DFT results

According to r2SCAN meta-GGA, AlMg2Si2 (Immm, orthorhombic) (uniaxial strain ε = -1.6% along [010]) has a unit-cell edge length a of 3.971 Å, a unit-cell parameter b of 5.456 Å, a lattice parameter c of 8.187 Å, a theoretical density of 2.467 g/cc, an average nearest-neighbor distance of 2.559 Å and a shortest bond length from Al to its first coordination sphere of 2.535 Å.
At the DFT (PBEsol) level, Hf2NbCr3N6 (P3m1, trigonal) shows a unit-cell edge length a of 3.075 Å, a lattice parameter c of 14.37 Å, a theoretical density of 9.736 g/cc, an average nearest-neighbor distance of 2.116 Å, a shortest bond length from Nb to its first coordination sphere of 2.198 Å and a longest center-to-vertex distance in the Nb coordination polyhedron of 2.207 Å.
At the DFT (PBEsol) level, Al5Ni2PtCo2 (Amm2, orthorhombic) shows a unit-cell edge length a of 2.916 Å, a unit-cell parameter b of 4.083 Å, a lattice parameter c of 20.38 Å, a theoretical density of 7.736 g/cc and an average nearest-neighbor distance of 2.467 Å.
At the r2SCAN meta-GGA level, Zr5N4 (R-3m, rhombohedral) (P = 15 GPa) shows a unit-cell edge length a of 3.176 Å, a lattice parameter c of 39.09 Å, a theoretical density of 7.474 g/cc, an average nearest-neighbor distance of 2.239 Å, a shortest bond length from N to its first coordination sphere of 2.215 Å and a longest center-to-vertex distance in the N coordination polyhedron of 2.270 Å.
At the r2SCAN meta-GGA level, Al3CuNiPdZr3 (P-6, hexagonal) shows a unit-cell edge length a of 6.653 Å, a lattice parameter c of 3.913 Å, a theoretical density of 6.456 g/cc, an average nearest-neighbor distance of 2.599 Å, a shortest bond length from Zr to its first coordination sphere of 2.708 Å and a longest center-to-vertex distance in the Zr coordination polyhedron of 3.092 Å.
According to r2SCAN meta-GGA, Al3GaInP5 (R3m, rhombohedral) (+1.2% (0001) biaxial strain) has a unit-cell edge length a of 3.971 Å, a lattice parameter c of 47.93 Å, a theoretical density of 3.200 g/cc, an average nearest-neighbor distance of 2.384 Å, a shortest bond length from P to its first coordination sphere of 2.351 Å and a longest center-to-vertex distance in the P coordination polyhedron of 2.548 Å.
According to HSE06+D3, Mo2WS2Se4 (Cm, monoclinic) (-3.6% (001) biaxial strain) has a unit-cell edge length a of 15.37 Å, a unit-cell parameter b of 3.110 Å, a lattice parameter c of 7.546 Å, a theoretical density of 7.553 g/cc, an average nearest-neighbor distance of 2.435 Å and a shortest bond length from Se to its first coordination sphere of 2.476 Å.
According to DFT (PBEsol), CdCu2SiSe2Te2 (Fmm2, orthorhombic) has a unit-cell edge length a of 8.322 Å, a unit-cell parameter b of 8.388 Å, a lattice parameter c of 11.29 Å, a theoretical density of 5.739 g/cc and an average nearest-neighbor distance of 2.449 Å.
According to DFT (PBEsol), CrTi2Zr2N5 (Cm, monoclinic) (120° magnetic spiral) has a unit-cell edge length a of 5.320 Å, a unit-cell parameter b of 3.070 Å, a lattice parameter c of 12.51 Å, a theoretical density of 6.572 g/cc and an average nearest-neighbor distance of 2.139 Å.
At the r2SCAN meta-GGA level, silver pyrosilicate (P2/c, monoclinic) (uniaxial strain ε = -1.5% along [010]) shows a unit-cell edge length a of 7.990 Å, a unit-cell parameter b of 5.208 Å, a lattice parameter c of 10.64 Å, a theoretical density of 6.754 g/cc, an average nearest-neighbor distance of 1.875 Å and a shortest bond length from Ag to its first coordination sphere of 2.180 Å. Experimentally, unstrained Ag6Si2O7 (monoclinic, P2/c) has a density of 6.58 g/cm³ (single crystal).
At the DFT (PBEsol) level, GeSi7C2 (Imm2, orthorhombic) (P = 6 GPa) shows a unit-cell edge length a of 2.925 Å, a unit-cell parameter b of 20.28 Å, a lattice parameter c of 4.611 Å, a theoretical density of 3.561 g/cc, an average nearest-neighbor distance of 2.070 Å and a shortest bond length from C to its first coordination sphere of 1.838 Å.
At the r2SCAN meta-GGA level, dinickel germanide (P-62m, hexagonal) shows a unit-cell edge length a of 6.477 Å, a lattice parameter c of 2.895 Å, a theoretical density of 8.999 g/cc and an average nearest-neighbor distance of 2.366 Å.
At the r2SCAN meta-GGA level, InNiZrLi (F-43m, cubic) shows a unit-cell edge length a of 6.314 Å, a theoretical density of 7.170 g/cc and an average nearest-neighbor distance of 2.734 Å.
At the r2SCAN+D3(BJ) level, PtTa2Te6 (C2/m) (at 1 GPa) shows a unit-cell edge length a of 17.09 Å, a unit-cell parameter b of 3.612 Å, a lattice parameter c of 7.994 Å, a theoretical density of 9.228 g/cc, an average nearest-neighbor distance of 2.716 Å and a shortest bond length from Te to its first coordination sphere of 2.661 Å.
According to DFT (PBEsol), B2PAs (P3m1, trigonal) (+1.2% (0001) biaxial strain) has a unit-cell edge length a of 3.311 Å, a lattice parameter c of 5.417 Å, a theoretical density of 4.117 g/cc, an average nearest-neighbor distance of 1.999 Å, a shortest bond length from B to its first coordination sphere of 1.969 Å and a longest center-to-vertex distance in the B coordination polyhedron of 2.092 Å.
According to HSE06 hybrid DFT, InSeS (P21/c, monoclinic) has a unit-cell edge length a of 5.456 Å, a unit-cell parameter b of 8.707 Å, a lattice parameter c of 6.712 Å, a theoretical density of 4.708 g/cc, an average nearest-neighbor distance of 2.444 Å and a lattice angle β of the conventional cell of 92.10 deg.